Within r²SCAN+rVV10 + transition-state theory with a kT/h prefactor, an O vacancy near the interface of SiO2 on the polar faces of 4H-SiC (5.2 Å into the amorphous SiO2 from interface 1, the Si face, (0001), of 4H-SiC against SiO2, total charge 0, reaction: Si-Si + H2 → Si-H + H-Si) (remark: one path at one site in one model; not checked against measurements) is found to have a log10 of the zero-point-energy-corrected forward reaction frequency in Hz (s⁻¹) at 125 °C of -13.1, a log10 of the zero-point-energy-corrected forward reaction frequency in Hz (s⁻¹) at 400 °C of -2.2, a base-10 logarithm of the reverse rate constant (s⁻¹) including zero-point energy at 125 °C of -27.0 and a base-10 logarithm of the reverse rate constant (s⁻¹) including zero-point energy at 400 °C of -10.4.

A Si dangling bond (backed by two Si and one Ge, a centre of the Pb family) near the interface of SiO2/Si0.75Ge0.25(001) strained to Si (0.9 Å into the Si0.75Ge0.25 from interface 1, total charge 0, reaction: Si-H + H2O → Si-OH + H2) was studied in HISS + transition-state theory with a kT/h prefactor (remark: one path at one site in one model; an end point may not be fully relaxed; the reactants have a lower arrangement; not checked against measurements), where its log10 of the zero-point-energy-corrected forward reaction frequency in Hz (s⁻¹) at 125 °C equals -5.3 and its log10 of the zero-point-energy-corrected forward reaction frequency in Hz (s⁻¹) at 400 °C equals 2.4.

a Si dangling bond (backed by two Si and one O) near the interface of SiO2 on Si(001) (model 3) (0.7 Å into the Si from interface 2, total charge 0, reaction: Si• + H2 → Si-H + H) was studied in HSE06 + transition-state theory with a kT/h prefactor (remark: one path at one site in one model; the released atom ends up bonded, not free; this method missed its lab check), where its log10 of the zero-point-energy-corrected forward reaction frequency in Hz (s⁻¹) at 125 °C equals 8.6, its log10 of the zero-point-energy-corrected forward reaction frequency in Hz (s⁻¹) at 400 °C equals 10.6, its base-10 logarithm of the reverse rate constant (s⁻¹) including zero-point energy at 125 °C equals 8.5 and its base-10 logarithm of the reverse rate constant (s⁻¹) including zero-point energy at 400 °C equals 10.5.